Formula & Symmetry & Method & Remark & Computed E_g (incl. any SOC shift) − STH level depth [eV] \\
\hline
Al2GaN3 & Cm & derived from HSE06, and from the study of self-trapping (r²SCAN, with the carrier's self-interaction removed), with any spin-orbit correction & - & 4.00 \\
ordered MgTe0.75Se0.25 & P-4m2 & derived from HSE06, and from the study of self-trapping (r²SCAN+rVV10, with the carrier's self-interaction removed), with any spin-orbit correction & - & 2.07 \\
AlBCaO4 & Ccc2 & derived from HSE06, and from the study of self-trapping (r²SCAN, with the carrier's self-interaction removed), with any spin-orbit correction & - & 3.93 \\
Cs3HSe2 & P21/c & derived from HSE06, and from the study of self-trapping (r²SCAN+rVV10, with the carrier's self-interaction removed), with any spin-orbit correction & - & 2.10 \\
HfO4Zn2 & C2/m & derived from HSE06, and from the study of self-trapping (r²SCAN, with the carrier's self-interaction removed), with any spin-orbit correction & - & 3.28 \\
Cu3O4P & P-3m1 & derived from HSE06, and from the study of self-trapping (r²SCAN, with the carrier's self-interaction removed), with any spin-orbit correction & - & 0.83 \\
Y6WO12 & R-3 & derived from HSE06, and from the study of self-trapping (r²SCAN, with the carrier's self-interaction removed), with any spin-orbit correction & - & 2.49 \\
Nd2W3O12 & C2/c & derived from HSE06, and from the study of self-trapping (r²SCAN, with the carrier's self-interaction removed), with any spin-orbit correction & 4f levels left out & 2.64 \\
Ca4Cl5N & C2/m & derived from HSE06, and from the study of self-trapping (r²SCAN+rVV10, with the carrier's self-interaction removed), with any spin-orbit correction & - & 2.34 \\
F16Ge7 & Cc & derived from HSE06, and from the study of self-trapping (r²SCAN+rVV10, with the carrier's self-interaction removed), with any spin-orbit correction & - & 2.04 \\
YB3O6 & C2/c & derived from HSE06, and from the study of self-trapping (r²SCAN+rVV10, with the carrier's self-interaction removed), with any spin-orbit correction & - & 5.26 \\
O8SiSn6 & P21 & derived from HSE06, and from the study of self-trapping (r²SCAN, with the carrier's self-interaction removed), with any spin-orbit correction & - & 1.76 \\
alpha-O3SiSr & C2/c & derived from HSE06, and from the study of self-trapping (r²SCAN, with the carrier's self-interaction removed), with any spin-orbit correction & - & 4.02 \\
Mg2Zn3SeS4 & I-4m2 & derived from HSE06, and from the study of self-trapping (r²SCAN+rVV10, with the carrier's self-interaction removed), with any spin-orbit correction & - & 2.69 \\
BrErO3Ti & C2/m & derived from HSE06, and from the study of self-trapping (r²SCAN, with the carrier's self-interaction removed), with any spin-orbit correction & 4f levels left out & 2.45 \\
CdO5Ti2 & Cmcm & derived from HSE06, and from the study of self-trapping (r²SCAN, with the carrier's self-interaction removed), with any spin-orbit correction & - & 2.52 \\
LaSeS5 & P1 & derived from HSE06, and from the study of self-trapping (r²SCAN+rVV10, with the carrier's self-interaction removed), with any spin-orbit correction & - & 0.62 \\
C2LaLiN4 & P21/m & derived from HSE06, and from the study of self-trapping (r²SCAN, with the carrier's self-interaction removed), with any spin-orbit correction & - & 3.15 \\
orthorhombic LaO3Sc & Pnma & derived from HSE06, and from the study of self-trapping (r²SCAN, with the carrier's self-interaction removed), with any spin-orbit correction & - & 4.67 \\
GaMg2N4P & Pc & derived from HSE06, and from the study of self-trapping (r²SCAN, with the carrier's self-interaction removed), with any spin-orbit correction & - & 4.14 \\
AsO4PbRb & P21/m & derived from HSE06, and from the study of self-trapping (r²SCAN, with the carrier's self-interaction removed), with any spin-orbit correction & - & 2.75 \\
Ca2S4Si & Pnma & derived from HSE06, and from the study of self-trapping (r²SCAN, with the carrier's self-interaction removed), with any spin-orbit correction & - & 3.36 \\
Ba3W2O9 & R-3c & derived from HSE06, and from the study of self-trapping (r²SCAN, with the carrier's self-interaction removed), with any spin-orbit correction & - & 2.76 \\
BeN4Si2Zn & Pc & derived from HSE06, and from the study of self-trapping (r²SCAN, with the carrier's self-interaction removed), with any spin-orbit correction & - & 5.42 \\